Calculated properties

We ran ωB97X-D3(BJ) on gaseous Ga(allyl)3⁻ (doublet, anion of: tris(allyl)gallium) and found that its zero-point vibrational energy (ZPVE) is 5.666 eV.
When gaseous ZnMe(hmds) (name: (bis(trimethylsilyl)amido)(methyl)zinc) is calculated with B2GP-PLYP-D3(BJ)//ωB97X-D3(BJ) (remark: not checked against measurements), the IE_v is 8.44 eV and the adiabatic ionisation energy is 7.97 eV.
We ran DFT (r2SCAN) on an O atom (bonded to 1 In, 1 Ga and 2 Zn; 3.15 Å from the defect) at interstitial H (charge -1; as H on metal; nearest metals In at 1.9 Å, In at 2.1 Å, In at 2.9 Å, In at 3.2 Å and In at 3.7 Å) in In-Ga-Zn oxide (amorphous, 3:1:1 metal atomic ratio) (remark: such values missed their lab check; a learned potential made the glass; usually not the lowest form at this charge; includes a lasting rearrangement of the glass; the sign means little, as η is near 1) and found that its oxygen-17 quadrupolar coupling C_Q is -2.45 MHz and its η (EFG) is 0.98.
When an N atom (in NH2; bonded to 2 H, and to Si of the surface; donating an H bond to N; one of 2 alike) of reacted N2H4 (split into 2 × NH2 (on Si)) on bare (010) surface of NiSi (space group Pnma, b < a and b < c) (adsorption density 0.89 nm⁻²) is calculated with RPBE ΔSCF on r²SCAN+rVV10 geometries (remark: not checked against measurements; the thin slab distorts; the surface is metastable, as it has a lower form; other products may be lower), the N 1s binding energy shift with respect to N bound to 2 H and another N in gaseous N2H4 (adsorbate-free surface's work function added) is -3.67 eV.
When gaseous SiF(OMe)2⁺ (singlet, cation of: fluorodimethoxosilicon) is calculated with ωB97X-D3(BJ), the zero-point vibrational energy (ZPVE) is 2.454 eV.
When the reaction SbH3(g) → SbH2* + H* (dissociative adsorption) at the two atoms of one dimer (bare Ge and bare Ge) on Ge(001)-(2×1):H surface, apart from the reacting sites (periodic surface cell, 2.56 nm²) is calculated with r²SCAN+rVV10, the bond distance of the new Sb-Ge bond in the product state is 2.64 angstrom and the bond distance of the new H-Ge bond in the product state is 1.54 angstrom.
We ran B3LYP-D4/C-PCM with no outer waters on aqueous [MoCl3(OH)2(H2O)]⁻ (octahedral, triplet) and found that its shortest molybdenum–chlorine bond length is 2.434 angstrom, its length of the longest molybdenum–chlorine bond is 2.457 angstrom, its minimum Mo–OH bond distance is 1.904 angstrom, its largest Mo–O(hydroxido) bond distance is 1.929 angstrom and its Mo–OH₂ distance is 2.304 angstrom.
When a single Cl adatom on Cu(100) is calculated with transition-state theory on r²SCAN+rVV10 (remark: this method missed its lab check on barriers; only a scale, as the barrier is under 3 kT), the adatom hop rate per path along the easy diffusion direction at 250 °C is 8.3e+10 s⁻¹ and the adatom hop rate per path along the easy diffusion direction at 400 °C is 1.5e+11 s⁻¹.
We ran r²SCAN+rVV10 on benzotriazole adsorbed on bare Ru(0001) (coverage 0.99 per nm², intact) (remark: this method missed its lab check) and found that its E_slab+ads − E_slab − E_ads,free is -3.13 eV.
When a Se-for-N substitution in β-Si3N4 (N site surrounded by 3 Si atoms averaging 1.74 Å away, m_tot(q = -2) = 1 μB, m_tot(q = -3) = 0 μB) is calculated with HISS (remark: it has rearranged away from the named sites; one charge is never the lowest (negative U); one vibration describes it poorly; such values missed their lab check), the Huang–Rhys factor in charge state -2, starting from the geometry of charge state -3 is 46, the effective phonon energy at charge -2, -2/-3 configuration coordinate is 30 meV, the Huang–Rhys factor in charge state -3, starting from the geometry of charge state -2 is 31, the effective phonon energy at charge -3, -2/-3 configuration coordinate is 32 meV and the PL FWHM (0 K, hole capture, initial charge -3) is 0.47 eV.
We ran rev-vdW-DF2 on BH-covered Ir(211) (cell cross-section 1.09 nm^2) and found that its work function of the adsorbate-covered surface at 0.9 per nm² is 5.55 eV, its mean atoms-in-molecules (Bader) net charge per adsorbate at 0.9 per square nanometre is 0.16 e, its work function of the adsorbate-covered surface at 5.5 per nm² is 5.67 eV, its mean atoms-in-molecules (Bader) net charge per adsorbate at 5.5 per square nanometre is 0.20 e, its work function of the adsorbate-covered surface at 9.1 per nm² is 5.71 eV and its mean atoms-in-molecules (Bader) net charge per adsorbate at 9.1 per square nanometre is 0.23 e.
We ran CCSD(T)//ωB97X-D3(BJ) on electron-induced dipolar dissociation (DD) of an isolated SF molecule into S⁺ and F⁻ (remark: not checked against measurements) and found that its 0 K thermochemical limit for the reaction is 10.45 eV.
We ran ωB97M(2)//PBE0-D3(BJ) on the gas-phase reaction Zr(vinyl)(OMe)3 → ZrH(OMe)3 + C2H2 (remark: not checked against measurements) and found that its enthalpy change of the reaction at 298 K is 171.8 kJ/mol.
We ran HSE06//r²SCAN+rVV10 on the reaction O(g) → O(surface) on single-layer MoS2 with 5.7 adsorbed O atoms per nm² (1.40 nm^2 surface supercell) (remark: not checked against measurements; a rebuilt layer, which a real surface needn't reach) and found that its mean reaction energy between zero coverage and this coverage is -3.47 eV.
We ran RPBE//rev-vdW-DF2 on an adlayer of tmeda on Co(0001) (1.33 nm² cell, tmeda: tetramethylethylenediamine) (remark: not checked against measurements) and found that its mean energy of adsorption per adsorbed species at 0.8 nm⁻² (more negative = stronger binding, zero = unbound) is 0.47 eV, its mean energy of adsorption per adsorbed species at 1.5 nm⁻² (more negative = stronger binding, zero = unbound) is 0.57 eV, its mean energy of adsorption per adsorbed species at 2.3 nm⁻² (more negative = stronger binding, zero = unbound) is 0.63 eV and its mean energy of adsorption per adsorbed species at 3.0 nm⁻² (more negative = stronger binding, zero = unbound) is 0.60 eV.
When a Zn atom (bonded to 4 O; 3.86 Å from the defect) at interstitial H (charge -1; as a hydroxyl; nearest metals Zn at 2.4 Å, Zn at 2.5 Å, Zn at 2.6 Å, Zn at 2.6 Å and Zn at 2.7 Å) in amorphous InZnO_x (In/Zn = 1/3) is calculated with DFT (r2SCAN) (remark: such values missed their lab check; a learned potential made the glass; it may ionize in a larger cell; metals trap two of the electrons, and in HSE06 such forms are almost never as stable as charge +1), the ⁶⁷Zn quadrupolar coupling constant C_Q is 26.3 MHz and the η (EFG) is 0.60.
When a Ce-for-Zr substitution in ZrO2 (space group Pca21, #29) is calculated with DD-RSH-CAM (remark: not checked against measurements), the PL FWHM (300 K, hole capture, initial charge -1) is 0.74 eV.
We ran DFT (r2SCAN) on an O atom (of a hydroxyl; neighbours Ga at 1.92 Å (which has 5 O), Ga at 2.02 Å (4 O); H at 0.969 Å; 0.97 Å from the defect) at interstitial H (charge -1; as a hydroxyl; nearest metals Ga at 2.4 Å, Ga at 2.5 Å, Ga at 2.9 Å, In at 3.1 Å and Ga at 3.3 Å) in In-Ga-Zn oxide (amorphous, 1:4:1 metal atomic ratio) (remark: not checked against measurements; a learned potential made the glass; metals trap two of the electrons, and in HSE06 such forms are almost never as stable as charge +1; without the cell's charged background, about 0.2 eV higher per unit of positive charge; with the core hole its sign may differ) and found that its initial-state ΔBE(O 1s) vs. the O mean in the defect-free film is -0.05 eV and its initial-state O 1s core-level binding energy shift relative to the same atom in the defect-free structure is 0.18 eV.
We ran r²SCAN+rVV10 on (diisopropylamino)silane adsorbed on a full inhibitor layer of butanethiol (bound by BuSH → C4H9S* + ½ H2; 5.9 per nm²) on bare Mo(110) slab (simulation cell cross-section 1.54 nm²) and found that its shortest Si–H distance between the molecule and an inhibitor (Si in the molecule, H in the inhibitor) is 2.94 angstrom, its height of the precursor's Si relative to the undisturbed layer's topmost non-H atom is 3.1 angstrom and its net Bader charge on the adsorbed molecule is 0.01 e.
We ran transition-state theory on r²SCAN-D4//PBE0-D3(BJ) on the gas-phase reaction SiH2Me2 + HF → SiHMe2F + H2 (remark: not checked against measurements; the barrier from the reactants' complex may be much higher) and found that its lg(k′/s⁻¹) at 200 °C and 100 Pa coreactant partial pressure, pseudo-first-order is -7.6, its lg(k′/s⁻¹) at 300 °C and 100 Pa coreactant partial pressure, pseudo-first-order is -5.7 and its lg(k′/s⁻¹) at 400 °C and 100 Pa coreactant partial pressure, pseudo-first-order is -4.4.
We ran DFT (r2SCAN) on an O atom (bonded to 1 In and 3 Ga at 1.86 to 2.33 Å) in In-Ga-Zn oxide (amorphous, 2:1:3 metal atomic ratio) (pristine, quenched model 1) (remark: such values missed their lab check; a learned potential made the glass; the sign means little, as η is near 1) and found that its oxygen-17 quadrupolar coupling C_Q is 2.63 MHz and its η (EFG) is 0.97.
We ran r²SCAN on r²SCAN+rVV10 geometries on the reaction Si-H + H2O → Si-OH + H2 of one molecule with one Si-H bond in hydrogenated silicon nitride glass (SiN:H, H atomic fraction 20%) represented by Si44N62H26 (at one 1.48 Å Si–H bond selected for a low product energy, attacked Si coordinated by 1 H and 3 N, leaving H by 1 Si) (remark: barely checked against measurements; the glass is a bond-switching model; probably about 0.2 eV too low, to judge by coupled cluster on molecules) and found that its relative TS energy ΔETS (w.r.t. the gas-phase reactant and guest-free glass) is 1.44 eV and its barrier height from the molecule's lowest-energy configuration adjacent to the bond is 1.94 eV.
We ran r²SCAN+rVV10 on an unsupported 7-cation-layer HfO2 (110) slab cleaved from the tetragonal P42/nmc phase (hkl relative to a 3.6 Å × 3.6 Å × 5.2 Å cell, unpassivated, symmetry enforced) (remark: not checked against measurements; keeps its phase only while its symmetry is held) and found that its out-of-plane distance between metal-ion layers 1 and 2, numbered from each free surface and averaged over the two is 2.587 angstrom, its out-of-plane distance between metal-ion layers 2 and 3, numbered from each free surface and averaged over the two is 2.554 angstrom and its out-of-plane distance between metal-ion layers 3 and 4, numbered from each free surface and averaged over the two is 2.536 angstrom.
We ran LAK with a full core hole on r²SCAN geometries on an O atom (neighbours Ga at 1.87 Å (which has 4 O), In at 2.08 Å (5 O), In at 2.48 Å (6 O)) in In-Ga-Zn oxide (amorphous, 1:3:2 metal atomic ratio) (defect-free, melt-quenched sample 1, broadened by 1 eV, energy scale aligned to the experimental peak of ZnO) (remark: not checked against measurements; a learned potential made the glass) and found that its σ_peak (O K-edge absorption, 1st of 2 peaks) is 1.01 Mb and its oxygen K-edge photoabsorption cross section at peak 2 of 2 is 0.63 Mb.
When an isolated neutral H–Cs atom pair (state: lowest found, energy reference: free atoms) is calculated with scalar-relativistic LDA (remark: not checked against measurements), the interaction energy at a separation of 0.25 Å is 734.5 eV, the interaction energy at a separation of 0.3 Å is 495.8 eV, the interaction energy at a separation of 0.35 Å is 347.4 eV, the interaction energy at a separation of 0.4 Å is 252.7 eV, the interaction energy at a separation of 0.45 Å is 189.6 eV and the interaction energy at a separation of 0.5 Å is 145.8 eV.
When Mo(CO)6 adsorbed on a full inhibitor layer of isopropanol (bound by iPrOH + OH* → C3H7O* + H2O; 3.6 per nm²) on amorphous Al2O3 with 7.2 OH/nm² (simulation cell cross-section 1.11 nm²) is calculated with rev-vdW-DF2//r²SCAN+rVV10 (remark: not checked against measurements; one patch of a glass that a learned potential made; the slab has a lower form), the adsorption energy of the intact molecule, negative when bound is -0.33 eV.
We ran DFT (r2SCAN) on an In atom (bonded to 5 O; 3.83 Å from the defect) at an O vacancy holding two H (charge 0; as two H on metals; the missing O was bonded to 1 In and 2 Ga; nearest metals Ga at 1.9 Å, Ga at 2.0 Å, In at 2.3 Å, In at 3.2 Å and Ga at 3.2 Å) in amorphous In-Ga oxide (In:Ga = 3:1) (remark: such values missed their lab check, which had only other elements; a learned potential made the glass) and found that its nuclear quadrupole interaction constant C_Q(¹¹⁵In) is 249 MHz and its η (EFG) is 0.17.
When an O atom (neighbours Zn at 1.99 Å (which has 4 O), Zn at 1.99 Å (4 O), In at 2.16 Å (5 O), In at 2.26 Å (6 O); 2.7 Å from the defect) at interstitial H (charge 0; as H on metal; nearest metals Zn at 1.7 Å, In at 2.0 Å, Zn at 3.1 Å, In at 3.2 Å and Ga at 3.3 Å) in In-Ga-Zn oxide (amorphous, 2:1:2 metal atomic ratio) is calculated with LAK on r²SCAN geometries (remark: a learned potential made the glass; the structure isn't a minimum in HSE06; this form is never the stable one in HSE06), the site-projected s spin magnetisation (PAW sphere) is 0.003 electrons and the np↑ − np↓ within the atomic PAW sphere is 0.076 electrons.
We ran HSE06 ΔSCF on r²SCAN+rVV10 geometries on an Al atom (bonded to 3 N, and to O of the surface) of intact adsorbed Al(NMe2)3 on α-cristobalite SiO2(101) with 4.9 single silanols per nm² (coverage 0.61 per nm²) (remark: its lab check passed, but had no case like this; its calibration, in a metal, may not carry over; at best metastable, as a reacted form is lower) and found that its Al 2p3/2 binding energy (referenced to the vacuum level of the adsorbate-free surface, calibrated to one measured line) is 79.14 eV.
When an In atom (bonded to 5 O and 1 H; to 5 O without the defect; 2.16 Å from the defect) at interstitial H (charge -1; as H on metal; nearest metals In at 1.9 Å, In at 2.0 Å, In at 2.2 Å, In at 3.2 Å and Zn at 3.3 Å) in amorphous InZnO_x (In/Zn = 5/1) is calculated with HSE06 on r²SCAN geometries (remark: such values missed their lab check, which had only other elements; a learned potential made the glass; usually not the lowest form at this charge), the nuclear quadrupole interaction constant C_Q(¹¹⁵In) is 257 MHz.
When the aqueous equilibrium [SiO2(OH)2]²⁻ + C6H6O ⇌ [SiO2(C6H5O)(OH)]²⁻ + H2O (ligand, in any protonation state: phenolate) is calculated with ωB97M-V/SMD//B3LYP-D4 with no outer waters (remark: not checked against measurements, and ωB97M-V/SMD's mean absolute error on binding constants is 8.1 log units), the logarithmic equilibrium constant log K at 25 °C is -1.2 and the standard Gibbs energy of reaction (ΔrG°) at 25 °C is 6.7 kJ/mol.
When a Si interstitial in 4H-SiC (4H polytype, charge +3, spin 1/2, about C3v symmetry, nucleus: Si with 3 C at 1.83 Å and 6 Si at 2.36 to 2.37 Å, part of the defect and with the most spin) is calculated with PBEsol on HSE06 geometries (remark: this charge is never the stable one; the isotropic part lacks core polarization), the isotropic ²⁹Si hyperfine parameter A_iso is -965 MHz and the anisotropic ²⁹Si hyperfine constant b (A∥ = a + 2b) is -33.6 MHz.